DFT results

Within ωB97M-V/SMD//B3LYP-D4, the aqueous oxidation of the Si-Sb bond of SiH2(OH)-SbH2 (a cluster model of antimony-doped silicon) by peracetic acid with HF (3 further explicit waters, etchant at 1 mol/L, its parts already together, one-step oxidation) (remark: this method missed its lab check) is found to have a contribution of the gas-phase electronic energy to Δ‡G at T = 25 °C of 16.6 kJ/mol, a continuum solvation contribution to the Gibbs energy of activation at 25 °C of 5.9 kJ/mol, a ZPE contribution to ΔG‡ at 25 °C of -1.5 kJ/mol, a thermal enthalpy contribution to ΔG‡ at 25 °C of -3.1 kJ/mol and a -TΔS term in the Gibbs free energy barrier at 25 °C of 58.6 kJ/mol.